DFT results

At the r²SCAN level, TiNb$_4$In [Cmmm] shows a bulk modulus B of 145 GPa.

According to r²SCAN, Sc$_2$ZrTi$_2$N$_6$ [Cmcm] has a bulk modulus B of 213 GPa.